Task: estimate the PBEsol result for V_O⁰ (site 3 of 3) in Ta₂O₅ (Pbam) (oxygen-rich, 28 atoms/cell).
Answer: ΔEf 6.36 eV

Task: estimate the r2SCAN+rVV10 result for V_Sc⁰ in thortveitite (Sc₂Si₂O₇) (pure-element reservoirs, 33-atom supercell) (remark: doubtful: it includes the strain energy of another functional's geometry).
Answer: ΔEf 15.40 eV

Task: estimate the PBEsol result for Cu_Al⁰ (site 2 of 4) in CuAl₇ (C2/m) (copper-rich, 32 atoms/cell).
Answer: ΔEf -0.14 eV

Q: What does r²SCAN give for V_Ge⁰ (next to 3 Co and 6 Ti) in Ti₃Co₃Ge₂Si (P3) (pure-element reservoirs, 27-atom supercell)?
A: The ΔEf is 3.09 eV.

Task: estimate the PBEsol result for V_Ti⁰ in TiSiO₄ (F4̄3m) (pure-element reservoirs, 24-atom supercell).
Answer: ΔEf 17.29 eV

Q: What does PBE give for V_Ba⁰ in Ba₃CaH₈ (Pm3̄m) (pure-element reservoirs, 48-atom supercell)?
A: The ΔEf is 5.81 eV.

Task: estimate the LDA result for V_N⁰ (next to 1 Ge and 2 Si) in Ge₃Si₃N₈ (R3) (pure-element reservoirs, 28-atom supercell) (remark: doubtful: it includes the strain energy of another functional's geometry).
Answer: ΔEf 4.70 eV

Q: What does PBEsol give for Cᵢ⁰ in Al₂Cu (P3̄m1) (aluminum-rich, 27 atoms/cell) (remark: doubtful)?
A: The ΔEf is 1.59 eV.

Task: estimate the MACE-MPA-0 (machine-learned potential) result for a neutral Ga vacancy in CuPt-ordered InGaAs2 (R3m) (28-atom cell, from the pure elements).
Answer: ΔEf 1.92 eV

Task: estimate the PET-OMat-S (machine-learned potential) result for V_Hf⁰ in hexagonal HfB₂ (hafnium-rich, 24 atoms/cell).
Answer: ΔEf 5.03 eV

Task: estimate the LDA result for a neutral H interstitial in Hf3N4 (Fd-3m) (28-atom cell, N-rich) (remark: doubtful: it includes the strain energy of another functional's geometry).
Answer: ΔEf 0.48 eV

Q: What does LDA give for Ti_Si⁰ in titanite (CaTiSiO₅) (C2/c) (pure-element reservoirs, 32-atom supercell)?
A: The ΔEf is -0.17 eV.

Task: estimate the PET-OMat-S (machine-learned potential) result for a neutral Si vacancy (site 5 of 6) in GeC3Si6 (Cm) (30-atom cell, from the pure elements).
Answer: ΔEf 1.51 eV

Task: estimate the PBEsol result for a neutral Ta vacancy (3-fold site) in Ta3AlC2 (P63/mmc) (48-atom cell, from the pure elements).
Answer: ΔEf 3.82 eV

Task: estimate the PBEsol result for V_Y⁰ in rock-salt YSb (Fm3̄m) (yttrium-rich, 32 atoms/cell).
Answer: ΔEf 4.77 eV

Q: What does PBEsol give for Au_Li⁰ (next to 4 Au and 4 Li) in Li₃Au (Fm3̄m) (gold-rich, 32 atoms/cell) (remark: doubtful)?
A: The ΔEf is -1.07 eV.

Q: What does LDA give for V_S⁰ (next to 3 W) in MoWS₄ (P6̄m2) (biaxially strained by -1% in the (0001) plane, supercell of 24 atoms, pure-element chemical potentials) (remark: doubtful: it includes the strain energy of another functional's geometry)?
A: The ΔEf is 3.64 eV.

Q: What does PET-OMat-S (machine-learned potential) give for V_Sn⁰ (site 4 of 5) in CdSn₅S₆ (Pm) (pure-element reservoirs, 24-atom supercell) (remark: doubtful: it includes the strain energy of another functional's geometry)?
A: The ΔEf is 1.06 eV.

Task: estimate the PBE result for V_P⁰ (site 2 of 4) in Al₃GaP₄ (Cm) (pure-element reservoirs, 32-atom supercell) (remark: doubtful: it includes the strain energy of another functional's geometry).
Answer: ΔEf 3.59 eV

Task: estimate the LDA result for V_Mg⁰ in MgSnSb₂ (R3m) (pure-element reservoirs, 28-atom supercell) (remark: doubtful: it includes the strain energy of another functional's geometry).
Answer: ΔEf 1.77 eV

Q: What does r²SCAN give for V_O⁰ (site 2 of 3) in ZrTi₃O₈ (C222) (pure-element reservoirs, 36-atom supercell) (remark: doubtful: it includes the strain energy of another functional's geometry)?
A: The ΔEf is 5.73 eV.

Q: What does LDA give for S_Se⁰ in Zn₃S₂Se (Cm) (+1.2% biaxial strain in the (112̄0) plane (cubic {110}), 24-atom supercell, referenced to the pure elements) (remark: doubtful: it includes the strain energy of another functional's geometry)?
A: The ΔEf is -0.26 eV.

Task: estimate the MACE-MPA-0 (machine-learned potential) result for V_O⁰ (site 3 of 3) in Ge₃SiO₈ (Immm) (pure-element reservoirs, 36-atom supercell).
Answer: ΔEf 4.58 eV

Q: What does PBEsol give for V_Mg⁰ in MgZnO₂ (R3̄m) (+2.4% biaxial strain in the (0001) plane (cubic {111}), 28-atom supercell, referenced to the pure elements)?
A: The ΔEf is 7.24 eV.